First-principles data

With r2SCAN, we obtain for tetragonal UPSe (#129) a 400–700 nm absorption cross section per volume of a sphere in water in the small-particle limit of 15 μm²/μm³ and a 700–1350 nm absorption cross section per volume of a sphere in water in the small-particle limit of 6.6 μm²/μm³. With r2SCAN, we obtain for FeSi-type SnRh a 400–700 nm absorption cross section per volume of a sphere in water in the small-particle limit of 13 μm²/μm³ and a 700–1350 nm absorption cross section per volume of a sphere in water in the small-particle limit of 4.3 μm²/μm³. Calculations on rhombohedral ZnIn<sub>2</sub>Ga intermetallic (#160) with r2SCAN yield a 400–700 nm absorption cross section per volume of a sphere in water in the small-particle limit of 5.4 μm²/μm³ and a 700–1350 nm absorption cross section per volume of a sphere in water in the small-particle limit of 2.0 μm²/μm³. Calculations on orthorhombic CaAg<sub>3</sub>In<sub>2</sub> intermetallic (#63) with r2SCAN yield a 400–700 nm absorption cross section per volume of a sphere in water in the small-particle limit of 19 μm²/μm³ and a 700–1350 nm absorption cross section per volume of a sphere in water in the small-particle limit of 3.8 μm²/μm³. With r2SCAN, we obtain for trigonal Zr<sub>3</sub>HfAs<sub>2</sub>P<sub>2</sub> (#156) a 400–700 nm absorption cross section per volume of a sphere in water in the small-particle limit of 15 μm²/μm³ and a 700–1350 nm absorption cross section per volume of a sphere in water in the small-particle limit of 5.7 μm²/μm³. With r2SCAN, we obtain for orthorhombic SrGa<sub>2</sub>Sn intermetallic (#62) a 400–700 nm absorption cross section per volume of a sphere in water in the small-particle limit of 13 μm²/μm³ and a 700–1350 nm absorption cross section per volume of a sphere in water in the small-particle limit of 3.3 μm²/μm³. With r2SCAN, we obtain for Ba2Ru4Ge3As (Amm2) a 400–700 nm absorption cross section per volume of a sphere in water in the small-particle limit of 15 μm²/μm³ and a 700–1350 nm absorption cross section per volume of a sphere in water in the small-particle limit of 7.9 μm²/μm³. With r2SCAN, we obtain for tetragonal Pt<sub>2</sub>Co<sub>2</sub>GeSi (#99) a 400–700 nm absorption cross section per volume of a sphere in water in the small-particle limit of 13 μm²/μm³ and a 700–1350 nm absorption cross section per volume of a sphere in water in the small-particle limit of 5.0 μm²/μm³. Calculations on AgIn4PdSr2 (Amm2) with r2SCAN yield a 400–700 nm absorption cross section per volume of a sphere in water in the small-particle limit of 17 μm²/μm³ and a 700–1350 nm absorption cross section per volume of a sphere in water in the small-particle limit of 6.2 μm²/μm³. Calculations on rhombohedral zirconium zinc nitride (Zr<sub>2</sub>ZnN) (#166) with r2SCAN yield a 400–700 nm absorption cross section per volume of a sphere in water in the small-particle limit of 18 μm²/μm³ and a 700–1350 nm absorption cross section per volume of a sphere in water in the small-particle limit of 4.5 μm²/μm³. Calculations on tetragonal Nb<sub>2</sub>MoCo intermetallic (#123) with r2SCAN yield a 400–700 nm absorption cross section per volume of a sphere in water in the small-particle limit of 9.0 μm²/μm³ and a 700–1350 nm absorption cross section per volume of a sphere in water in the small-particle limit of 3.3 μm²/μm³. Calculations on Sr3Pd2Au2Si4 (Immm) with r2SCAN yield a 400–700 nm absorption cross section per volume of a sphere in water in the small-particle limit of 28 μm²/μm³ and a 700–1350 nm absorption cross section per volume of a sphere in water in the small-particle limit of 9.6 μm²/μm³.